Calculated properties

HSE06 run on C [Fd-3m], (N_C–N_C) defect complex, ground-state structure at each charge state q finished: formation energy change ΔE_form at the VBM for defect charge +1 and a -1.5% hydrostatic change in cell volume = 39 meV, formation energy change ΔE_form at the VBM for defect charge +1 and a +1.5% hydrostatic change in cell volume = -39 meV, strain-induced change in formation energy of the defect in charge state +1 with the Fermi level at the valence band maximum, most favourable orientation, (001) biaxial strain of -2% = 219 meV, strain-induced change in formation energy of the defect in charge state +1 with the Fermi level at the valence band maximum, most favourable orientation, (001) biaxial strain of +2% = 147 meV, E_form(ε = -1%) − E_form(ε = 0), uniaxial σ ∥ [110], q = +1, EF = EV, lowest-energy orientation = -11 meV, E_form(ε = +1%) − E_form(ε = 0), uniaxial σ ∥ [110], q = +1, EF = EV, lowest-energy orientation = -47 meV
HSE06 run on MgO, (V_O–B_Mg) defect complex, ground-state structure at each charge state q (remark: not checked against measurements) finished: formation energy change ΔE_form at the VBM for defect charge +1 and a -1.5% hydrostatic change in cell volume = 48 meV, formation energy change ΔE_form at the VBM for defect charge +1 and a +1.5% hydrostatic change in cell volume = -59 meV, strain-induced change in formation energy of the defect in charge state +1 with the Fermi level at the valence band maximum, most favourable orientation, (001) biaxial strain of -2% = 80 meV, strain-induced change in formation energy of the defect in charge state +1 with the Fermi level at the valence band maximum, most favourable orientation, (001) biaxial strain of +2% = -124 meV, E_form(ε = -1%) − E_form(ε = 0), uniaxial σ ∥ [110], q = +1, EF = EV, lowest-energy orientation = 16 meV, E_form(ε = +1%) − E_form(ε = 0), uniaxial σ ∥ [110], q = +1, EF = EV, lowest-energy orientation = -11 meV
HSE06 run on monoclinic O2Zr, La_Zr center, ground-state structure at each charge state q (remark: not checked against measurements) finished: formation energy change ΔE_form at the VBM for defect charge -1 and a -1.5% hydrostatic change in cell volume = 255 meV, formation energy change ΔE_form at the VBM for defect charge -1 and a +1.5% hydrostatic change in cell volume = -265 meV, E_form(ε_biax = +2%) − E_form(ε_biax = 0), (001) plane, q = -1, EF = EV = -510 meV, ΔE^f (q = -1, EF = Ev, σ ∥ [100], ε = -1%) = 104 meV, ΔE^f (q = -1, EF = Ev, σ ∥ [100], ε = +1%) = -113 meV
HSE06 run on cubic In2O3, (O_i–Si_In) defect complex, ground-state structure at each charge state q (remark: not checked against measurements) finished: formation energy change ΔE_form at the VBM for defect charge +1 and a -1.5% hydrostatic change in cell volume = -63 meV, formation energy change ΔE_form at the VBM for defect charge +1 and a +1.5% hydrostatic change in cell volume = 52 meV, strain-induced change in formation energy of the defect in charge state +1 with the Fermi level at the valence band maximum, most favourable orientation, (001) biaxial strain of -2% = -136 meV, strain-induced change in formation energy of the defect in charge state +1 with the Fermi level at the valence band maximum, most favourable orientation, (001) biaxial strain of +2% = 43 meV, E_form(ε = -1%) − E_form(ε = 0), uniaxial σ ∥ [110], q = +1, EF = EV, lowest-energy orientation = -57 meV, E_form(ε = +1%) − E_form(ε = 0), uniaxial σ ∥ [110], q = +1, EF = EV, lowest-energy orientation = -40 meV
HSE06 run on beta-N4Si3, Ir_i center, ground-state structure at each charge state q (remark: the supercell may bias an open shell's anisotropy; not checked against measurements) finished: formation energy relative to the unstrained crystal at -1.5% hydrostatic volume strain, defect charge 0 = 105 meV, formation energy relative to the unstrained crystal at +1.5% hydrostatic volume strain, defect charge 0 = -106 meV, strain-induced shift in formation energy under -2% in-plane biaxial strain on (001), charge state q = 0 = 141 meV, strain-induced shift in formation energy under +2% in-plane biaxial strain on (001), charge state q = 0 = -137 meV, strain-induced shift in formation energy for the lowest-energy defect orientation, uniaxial stress along [100], -1% strain, q = 0 = 3 meV, strain-induced shift in formation energy for the lowest-energy defect orientation, uniaxial stress along [100], +1% strain, q = 0 = -29 meV
HSE06 run on HfO4Si [I41/amd], Ti_Hf center, ground-state structure at each charge state q (remark: the supercell may bias an open shell's anisotropy; not checked against measurements) finished: formation energy change ΔE_form at the VBM for defect charge -1 and a -1.5% hydrostatic change in cell volume = -19 meV, formation energy change ΔE_form at the VBM for defect charge -1 and a +1.5% hydrostatic change in cell volume = 7 meV, E_form(ε_biax = -2%) − E_form(ε_biax = 0), (001) plane, q = -1, EF = EV = -64 meV, E_form(ε_biax = +2%) − E_form(ε_biax = 0), (001) plane, q = -1, EF = EV = -23 meV, E_form(ε = -1%) − E_form(ε = 0), uniaxial σ ∥ [100], q = -1, EF = EV, lowest-energy orientation = -11 meV, E_form(ε = +1%) − E_form(ε = 0), uniaxial σ ∥ [100], q = -1, EF = EV, lowest-energy orientation = 0 meV
HSE06 run on OZn, (V_Zn–N_O) defect complex, ground-state structure at each charge state q (remark: not checked against measurements) finished: formation energy change ΔE_form at the VBM for defect charge +1 and a -1.5% hydrostatic change in cell volume = 184 meV, formation energy change ΔE_form at the VBM for defect charge +1 and a +1.5% hydrostatic change in cell volume = -202 meV, E_form(ε_biax = -2%) − E_form(ε_biax = 0), (001) plane, q = +1, EF = EV = 231 meV, E_form(ε_biax = +2%) − E_form(ε_biax = 0), (001) plane, q = +1, EF = EV = -365 meV, E_form(ε = -1%) − E_form(ε = 0), uniaxial σ ∥ [100], q = +1, EF = EV, lowest-energy orientation = 40 meV, E_form(ε = +1%) − E_form(ε = 0), uniaxial σ ∥ [100], q = +1, EF = EV, lowest-energy orientation = -49 meV
HSE06 run on 4H-CSi [P63mc], (O_i–F_C) defect complex, ground-state structure at each charge state q (remark: not checked against measurements) finished: formation energy change ΔE_form at the VBM for defect charge +1 and a -1.5% hydrostatic change in cell volume = 210 meV, formation energy change ΔE_form at the VBM for defect charge +1 and a +1.5% hydrostatic change in cell volume = -204 meV, E_form(ε_biax = -2%) − E_form(ε_biax = 0), (001) plane, q = +1, EF = EV = 484 meV, E_form(ε_biax = +2%) − E_form(ε_biax = 0), (001) plane, q = +1, EF = EV = -401 meV, E_form(ε = -1%) − E_form(ε = 0), uniaxial σ ∥ [100], q = +1, EF = EV, lowest-energy orientation = 61 meV, E_form(ε = +1%) − E_form(ε = 0), uniaxial σ ∥ [100], q = +1, EF = EV, lowest-energy orientation = -110 meV
HSE06 run on rhombohedral LaAlO3 [R-3c], Cu on Al's site, in its lowest form at each charge (remark: rough, as the host's stress is far from linear; the supercell may bias an open shell's anisotropy; not checked against measurements) finished: formation energy change ΔE_form at the VBM for defect charge -1 and a -1.5% hydrostatic change in cell volume = 163 meV, formation energy change ΔE_form at the VBM for defect charge -1 and a +1.5% hydrostatic change in cell volume = -160 meV, E_form(ε_biax = +2%) − E_form(ε_biax = 0), (001) plane, q = -1, EF = EV = -469 meV, E_form(ε = -1%) − E_form(ε = 0), uniaxial σ ∥ [100], q = -1, EF = EV, lowest-energy orientation = -72 meV, E_form(ε = +1%) − E_form(ε = 0), uniaxial σ ∥ [100], q = -1, EF = EV, lowest-energy orientation = -107 meV
PBEsol run on Rh, Sc_Rh center (remark: this method missed its lab check) finished: ΔEf at a hydrostatic volume change ΔV/V0 = -1.5% = 107 meV, ΔEf at a hydrostatic volume change ΔV/V0 = +1.5% = -108 meV, formation energy relative to the unstrained crystal at -2% biaxial strain in the (111) plane = 201 meV, formation energy relative to the unstrained crystal at +2% biaxial strain in the (111) plane = -218 meV, formation energy change ΔE_form (uniaxial stress ∥ [100], -1% strain) = 26 meV, formation energy change ΔE_form (uniaxial stress ∥ [100], +1% strain) = -30 meV
HSE06 run on InP, O_P center, ground-state structure at each charge state q finished: formation energy relative to the unstrained crystal at -1.5% hydrostatic volume strain, defect charge 0 = -128 meV, formation energy relative to the unstrained crystal at +1.5% hydrostatic volume strain, defect charge 0 = 120 meV, strain-induced shift in formation energy under -2% in-plane biaxial strain on (001), charge state q = 0 = -175 meV, strain-induced shift in formation energy under +2% in-plane biaxial strain on (001), charge state q = 0 = 136 meV, change in defect formation energy at -1% strain under uniaxial stress along [110], charge state 0 = -40 meV, change in defect formation energy at +1% strain under uniaxial stress along [110], charge state 0 = 36 meV
HSE06 run on β-Ga2O3 [C2/m], interstitial H next to interstitial O, in its lowest form at each charge (remark: not checked against measurements) finished: formation energy change ΔE_form at the VBM for defect charge -1 and a -1.5% hydrostatic change in cell volume = 276 meV, formation energy change ΔE_form at the VBM for defect charge -1 and a +1.5% hydrostatic change in cell volume = -267 meV, E_form(ε_biax = -2%) − E_form(ε_biax = 0), (001) plane, q = -1, EF = EV = 571 meV, E_form(ε_biax = +2%) − E_form(ε_biax = 0), (001) plane, q = -1, EF = EV = -630 meV, ΔE^f (q = -1, EF = Ev, σ ∥ [100], ε = -1%) = 70 meV, ΔE^f (q = -1, EF = Ev, σ ∥ [100], ε = +1%) = -65 meV